reaction CNH2* → NH2* + C* on Al-terminated D023-ZrAl3(110) by rev-vdW-DF2 (remark: this method missed its lab check) => activation barrier from the adsorbed reactant 0.65 eV
H-terminated Ge(001)-(2×1), neutral Bi atom on Ge's site, 1.28 nm² surface cell by HSE06-D3(BJ)//r2SCAN+rVV10 (remark: r2SCAN+rVV10 missed its lab check) => segregation energy from the ninth atomic layer to the third atomic layer (between the dimer rows) (negative if favourable) -0.29 eV, segregation energy from the ninth atomic layer to the third atomic layer (under a dimer row) (negative if favourable) 0.03 eV, segregation energy from the ninth atomic layer to the fourth atomic layer (between the dimer rows) (negative if favourable) -0.20 eV, segregation energy from the ninth atomic layer to the fourth atomic layer (under a dimer row) (negative if favourable) 0.10 eV, segregation energy from the ninth atomic layer to the sixth atomic layer (negative if favourable) -0.02 eV, segregation energy from the ninth atomic layer to the top atomic layer, with that site's H gone to the gas as ½ H2 (negative if favourable) -1.71 eV
clean GaAs(110), N atom (bonded to 2 C and Hf; one of 2 alike) of intact adsorbed Hf(NMe2)4, θ = 0.74 nm⁻² by r2SCAN+rVV10 => shortest bond length N-C 1.45 Å, longest bond length N-C 1.46 Å, bond length N-Hf 2.05 Å, height above the adsorbate-free surface's top heavy atom 4.1 Å
amorphous In-Ga-Zn oxide (In:Ga:Zn = 4:1:1), metal atom (of those within 4 Å) whose 1s level changes most at an O vacancy (charge +2) by LAK on r2SCAN geometries (remark: such values missed their lab check, which had only other elements; a learned potential made the glass; most sites include a lasting rearrangement of the glass) => size of the quadrupole coupling C_Q of ¹¹⁵In (mean over 22 sites where that is In) 238 MHz, size of the quadrupole coupling C_Q of ¹¹⁵In (lowest of 22 sites where that is In) 92 MHz, size of the quadrupole coupling C_Q of ¹¹⁵In (highest of 22 sites where that is In) 382 MHz, scatter (1σ) of the size of the quadrupole coupling C_Q of ¹¹⁵In (over 22 sites where that is In) 77 MHz
clean (-111) face of HfO2 in the monoclinic phase, surface Hf atom (bonded to 6 O, and to Cl of the adsorbate; 1.3 Å below the adsorbate-free surface's top heavy atom; one of 3 alike) beside reacted SiMe2Cl2 (split into C2H6ClSi (on Hf and O) and Cl (on Hf)), θ = 0.76 nm⁻² by PBEsol ΔSCF on r2SCAN+rVV10 geometries (remark: its lab check passed, but had no case like this; other products may be lower; less sure for a transition metal in a compound) => core-level Hf 4f7/2 binding-energy shift (relative to the substrate's own line) 0.13 eV
supported Mn_4 cluster on bare InP(110), putative global minimum, unreacted with the surface by rev-vdW-DF2 (remark: the same calculation in r2SCAN+rVV10 missed its lab check; an atom lies within the surface; includes a change of depth between the clusters; rests on an intact structure that is metastable against reacting with the surface; its magnetic state differs between methods) => energy to split into adsorbed clusters of 2 and 2 atoms 1.18 eV
SiO2 film on Si3N4, Si atom (bonded to 4 N at 1.67 to 1.90 Å; 3.3 Å from the defect's centre; 2.4 Å into the amorphous Si3N4 from the interface) at a Si dangling bond (backed by three N) with Al in place of the Si (charge +2; 1.4 Å into the amorphous Si3N4 from the interface) in a stack by r2SCAN ΔSCF on HSE06 geometries (remark: atoms' shifts narrowly missed their lab check; one small model of the interface; atoms move off their sites; a final state kept from drawing electrons into an empty level; the frozen core made Si's shifts 12% too large in test molecules) => core-level Si 2p binding-energy shift (relative to the same atom without the defect) 1.37 eV
zinc-blende ZnS (space group F-43m, No. 216), defect pair of a silver dopant on a zinc site and a sulfur-site vacancy, charge -1, atom: Ag with 3 Zn at 2.66 Å and 3 S at 2.75 Å, part of the defect by PBEsol ΔSCF on r2SCAN geometries (remark: such values missed their lab check, which had only other elements) => core-level Ag 3d binding-energy shift (relative to Ag on Zn's site at charge -1) 1.12 eV
aqueous-phase rupture of the Si–O linkage in Si(OSiH3)(OH)2-OH, a cluster mimicking SiO2, by HF2⁻ in the presence of NH4⁺, explicit solvation by 3 extra waters, 1 molar etchant in preassociated form, associative channel by ωB97M-V/C-PCM//B3LYP-D4 (remark: this method missed its lab check) => Gibbs energy of the reactant complex relative to the separated reactants (25 °C) 10.0 kJ/mol, Gibbs energy of the first transition state relative to the separated reactants (Si-F forms and H transfer, 25 °C) 47.1 kJ/mol, Gibbs energy of the first intermediate relative to the separated reactants (adduct, 25 °C) 32.8 kJ/mol, Gibbs energy of the second intermediate relative to the separated reactants (adduct, 25 °C) 27.0 kJ/mol, Gibbs energy of the third intermediate relative to the separated reactants (adduct, 25 °C) 29.3 kJ/mol, Gibbs energy of the third transition state relative to the separated reactants (Si-O breaks, 25 °C) 34.7 kJ/mol
a single Pt adatom on Au(111) under 3% of biaxial compression by r2SCAN+rVV10 (remark: not checked against measurements) => hopping diffusion barrier in the easiest direction 0.068 eV
Re (space group P63/mmc) by GGA-PBEsol (remark: in r2SCAN the structure is unstable, or nearly so, even before it's strained) => lattice constant a 2.756 Å, lattice constant c 4.453 Å
zinc(II) selenide, phosphorus dopant on a zinc site, in the q = +1 charge state by GGA-PBEsol (remark: from a small supercell, whose images affect the defect strongly) => distance from P to Se (the 4 nearest Se) 2.52 Å, stretching force constant between P and Se (the 4 nearest Se) 2.5 eV/Å²
Ga vacancy with added 2 H near the interface of Al2O3 on GaN(0001), depth 3.4 Å in the GaN, Ga-polar (0001) face against Al2O3, interface 1 by HSE (remark: one site in one model; includes a wider rearrangement of the stack; this method missed its lab check) => transition level above valence band of GaN (+3/+2) 0.95 eV, transition level above valence band of GaN (+2/-1) 1.25 eV
indium zinc oxide (amorphous, 1 In per 1 Zn), Zn atom (bonded to 4 O; 3.49 Å from the defect) at an O vacancy (charge +2; the missing O was bonded to 2 In and 2 Zn; nearest metals Zn at 2.4 Å, In at 2.5 Å, Zn at 2.7 Å, In at 2.8 Å and Zn at 2.9 Å) by r²SCAN (remark: not checked against measurements; a learned potential made the glass; without the cell's charged background, about 0.2 eV higher per unit of positive charge; with the core hole its sign may differ) => initial-state Zn 1s binding-energy shift (relative to its element's mean in the defect-free film) -0.17 eV, initial-state Zn 1s binding-energy shift (relative to the same atom without the defect) 0.32 eV
alpha-Al2O3 (space group R-3c), Ge on Al's site next to Zr on Al's site, charge +1, spin 1/2, about C3 symmetry, nucleus: Al with 6 O at 1.83 to 1.98 Å, 3.41 Å from the atom with the most spin, mean of 3 alike by HSE (remark: this charge is never the stable one; the isotropic part lacks core polarization) => principal ²⁷Al hyperfine value (smallest in size) 3.54 MHz, principal ²⁷Al hyperfine value (middle in size) 3.69 MHz, principal ²⁷Al hyperfine value (largest in size) 5.47 MHz
beta-gallium(III) oxide (space group C2/m, No. 12), defect pair of a beryllium dopant on a gallium site and a carbon dopant on an oxygen site, charge 0, spin 1/2, on the Ga site with 4 O at a mean 1.84 Å and the O site with 3 Ga at a mean 1.87 Å, about C1 symmetry, nucleus: O with 1 C at 1.47 Å and 3 Ga at 1.99 to 2.23 Å, 1.47 Å from the atom with the most spin by r2SCAN on HSE06 geometries (remark: this charge is never the stable one; in a test radical the isotropic part was over 25% off the all-electron value) => isotropic ¹⁷O hyperfine coupling a -18.6 MHz, axial ¹⁷O hyperfine coupling b (A∥ = a + 2b) -8.38 MHz